First-principles data

reaction Rh(EtCp)(cod)* → Rh(cod)* + (EtCp)* on Rh(111), cod: 1,5-cyclooctadiene
functional: rev-vdW-DF2
remark: this method missed its lab check; the path may rise further; only an estimate, as no saddle converged
activation barrier from the adsorbed reactant: 0.65 eV
energy of the transition state relative to the gas-phase reactant: -0.92 eV

reaction AlCpCl2* → AlCl2* + (Cp)* on Al-terminated θ-CuAl2(001)
functional: rev-vdW-DF2
remark: this method missed its lab check
activation barrier from the adsorbed reactant: 0.37 eV
energy of the transition state relative to the gas-phase reactant: -1.38 eV

reaction dmbd* → CH3C(CH)C(CH2)CH3* + H* on Ru(10-15), dmbd: 2,3-dimethylbutadiene
functional: RPBE//rev-vdW-DF2
activation barrier from the adsorbed reactant: 0.88 eV
energy of the transition state relative to the gas-phase reactant: -0.79 eV

cyclo[CH(O)CHCHCHCHCH]* + * → cyclo[CCHCH(O)CHCHCH]* + H* over Ir(111)
functional: RPBE//rev-vdW-DF2
activation barrier from the adsorbed reactant: 1.09 eV

CH₃CH(CH₂)CH₃ transfer from adsorbed Al(CH₃CH(CH₂)CH₃)I to the Al/Sc-terminated Al₃Sc(111) surface leaving adsorbed AlI
functional: RPBE//rev-vdW-DF2
activation barrier from the adsorbed reactant: 1.24 eV

Mo(PF₂)₂(PF₃)* → Mo(PF₂)(PF₃)* + PF₂* on Mo(110)
functional: rev-vdW-DF2
remark: this method missed its lab check; a ligand is bound by another atom than usual; further bonds break past the saddle
activation barrier from the adsorbed reactant: 0.67 eV

SiH₂N(C(CH₃)(NCH₃))(CH₃)* → SiHN(C(CH₃)(NCH₃))(CH₃)* + H* on the Ni/Si-terminated NiSi(111) surface
functional: optB88-vdW//rev-vdW-DF2
remark: the same calculation in rev-vdW-DF2 missed its lab check; the barrier may be too low, as DFT didn't follow the whole path
activation barrier from the adsorbed reactant: 0.81 eV

hydrogen transfer from adsorbed Ta(NH₃)Br₅ to the N-terminated ε-TaN(101̄1) surface to form adsorbed Ta(NH₂)Br₅
functional: optB88-vdW//rev-vdW-DF2
remark: the same calculation in rev-vdW-DF2 missed its lab check
activation barrier from the adsorbed reactant: 0.36 eV

*WO₂Cl → *WO₂ + *Cl over W(110)
functional: RPBE//rev-vdW-DF2
activation barrier from the adsorbed reactant: 0.66 eV

reaction SiH* → H* + Si* on Si-terminated C49-TiSi2(021) (axes a < c < b)
functional: optB88-vdW//rev-vdW-DF2
remark: the same calculation in rev-vdW-DF2 missed its lab check
activation barrier from the adsorbed reactant: 0.39 eV

the reaction SiCl2N(C(CH3)(NCH(CH3)2))(CH(CH3)2)* → iPr-amd* + SiCl2* on Si-terminated NiSi2(111), iPr-amd: N,N'-diisopropylacetamidinate
functional: RPBE//rev-vdW-DF2
activation barrier from the adsorbed reactant: 0.95 eV

surface reaction MoO(NH)Cl₄(ads) → MoO(HCl)NCl₃(ads) on Mo/N-terminated β-Mo₂N(001)
functional: RPBE//rev-vdW-DF2
remark: the barrier may be too low, as DFT didn't follow the whole path
activation barrier from the adsorbed reactant: 1.36 eV

reaction Ti(CH2)* → Ti* + CH2* on Al-terminated γ-TiAl(110)
functional: optB88-vdW//rev-vdW-DF2
remark: the same calculation in rev-vdW-DF2 missed its lab check; the saddle has no imaginary mode on a rigid slab; the barrier may be too low, as DFT didn't follow the whole path
activation barrier from the adsorbed reactant: 0.91 eV

the reaction chain-C6* → CCCCC* + C* on Si-terminated tetragonal MoSi2(112), chain-C6: a chain of bare carbon atoms
functional: optB88-vdW//rev-vdW-DF2
remark: the same calculation in rev-vdW-DF2 missed its lab check; the surface itself rearranges; only an estimate, as no saddle converged
activation barrier from the adsorbed reactant: 1.82 eV

AlH(CH₃)₂Cl* dissociation to Al(CH₃)₂Cl* + H* on the IrAl(110) surface exposing both Al and Ir
functional: rev-vdW-DF2
remark: this method missed its lab check; a bond is so stretched that an adsorbate may be little more than its pieces
activation barrier from the adsorbed reactant: 0.13 eV

the reaction Al(CH3)2Cl* → Al(CH3)Cl* + CH3* on Al/Co-terminated CoAl(110) precovered with 1.9 (EtCp) per nm², 1.6 nm² cell
functional: r2SCAN+rVV10//rev-vdW-DF2
remark: the same calculation in rev-vdW-DF2 missed its lab check on clean surfaces' barriers; the program warned about an electronic state; it may split as it lands; the slab's lower magnetic state isn't used
activation barrier from the adsorbed reactant: 0.29 eV

Al(N(CH₃)₂)3Cl* → Al(N(CH₃)₂)2Cl* + N(CH₃)₂* on the Al/Rh-terminated RhAl(110) surface
functional: rev-vdW-DF2
remark: this method missed its lab check; the barrier may be too low, as DFT didn't follow the whole path
activation barrier from the adsorbed reactant: 0.71 eV

scission of surface-bound Ti(NH₂)(HF)F₂ into surface-bound Ti(NH₂)F₂ and HF on the N/Ti termination of TiN(100)
functional: RPBE//rev-vdW-DF2
remark: freeing the products takes more than this barrier; a reactant or product has no intact minimum
activation barrier from the adsorbed reactant: 0.00 eV

AlH(CH₃)₂Br(a) → AlH(CH₃)Br(a) + CH₃(a) at the Al-terminated Al₃Ti(110) surface
functional: r2SCAN+rVV10//rev-vdW-DF2
remark: the same calculation in rev-vdW-DF2 missed its lab check; the saddle is mainly another motion than the bond's breaking
activation barrier from the adsorbed reactant: 0.29 eV

C₂H₂* dissociation to CHC* + H* on the HfN(100) surface exposing both Hf and N
functional: r2SCAN+rVV10//rev-vdW-DF2
remark: the same calculation in rev-vdW-DF2 missed its lab check; the program warned about an electronic state
activation barrier from the adsorbed reactant: 0.96 eV

the reaction NH2* → NH* + H* on Al-terminated Al3Ta(110)
functional: RPBE//rev-vdW-DF2
activation barrier from the adsorbed reactant: 1.54 eV

cleavage of chlorine from surface-bound AlH₂Cl, with AlH₂ and Cl both staying adsorbed, on RuAl(100) terminated by aluminum
functional: r2SCAN+rVV10//rev-vdW-DF2
remark: the same calculation in rev-vdW-DF2 missed its lab check
activation barrier from the adsorbed reactant: 0.80 eV
energy of the transition state relative to the gas-phase reactant: -1.90 eV

CH₂CHNH₂* dissociation to CH₂CHNH* + H* on the NiAl(110) surface exposing both Al and Ni
functional: r2SCAN+rVV10//rev-vdW-DF2
remark: the same calculation in rev-vdW-DF2 missed its lab check
activation barrier from the adsorbed reactant: 0.90 eV
energy of the transition state relative to the gas-phase reactant: -0.20 eV

cleavage of hydrogen from surface-bound CH₃OH, with CH₂OH and H both staying adsorbed, on Mo₃Si(110) terminated by silicon
functional: r2SCAN+rVV10//rev-vdW-DF2
remark: the same calculation in rev-vdW-DF2 missed its lab check; the barrier may be too low, as DFT didn't follow the whole path
activation barrier from the adsorbed reactant: 1.44 eV
energy of the transition state relative to the gas-phase reactant: 0.60 eV

the reaction CoH(PF3)2* → Co(PF3)2* + H* on Co/Si-terminated CoSi(100)
functional: optB88-vdW//rev-vdW-DF2
remark: the same calculation in rev-vdW-DF2 missed its lab check
activation barrier from the adsorbed reactant: 0.43 eV

*CH₂C(O)CHC(O)CHO → *CH₂C(O)CHC(O)CO + *H over Cu(111)
functional: r2SCAN+rVV10//rev-vdW-DF2
remark: the same calculation in rev-vdW-DF2 missed its lab check
activation barrier from the adsorbed reactant: 1.08 eV

OSiO* -> SiO* + O* on IrSi(011) with Si termination, in the b < a < c setting
functional: RPBE//rev-vdW-DF2
activation barrier from the adsorbed reactant: 1.20 eV